* HfO$_{2}$ in Pca2$_{1}$, #29, $\mathrm{Co_{i}}$ defect, lowest-energy structure on the migration pathway: HSE06 (remark: not checked against measurements) relaxation volume in charge state +3 with the Fermi level at the valence band maximum 16.9 Å^3, relaxation volume for q = +3, E$_{F}$ at the CBM 21.2 Å^3
* 4H-SiC in P6$_{3}$mc, #186, $\mathrm{Ni_{Si}}$ defect, minimum-energy configuration at every charge state: DD-r2SCAN (remark: not checked against measurements) relaxation volume in charge state -1 with the Fermi level at the valence band maximum 3.1 Å^3, relaxation volume for q = -1, E$_{F}$ at the CBM 2.6 Å^3, rate of change of the formation energy with equibiaxial tensile strain in (001), charge -1, Fermi level at the top of the valence band -46 meV/%, slope of defect formation energy vs. tensile strain, uniaxial stress along [100], charge -1, Fermi level at the valence band edge -19 meV/%
* Si in Fd-3m, #227, Sb_Si at the (111) intrinsic stacking fault, q = 0, impurity together with the carrier it contributes, as at high dopant concentration: r2SCAN (VASP) ΔV$_{rel}$ at a site remote from the fault plane 9.5 Å^3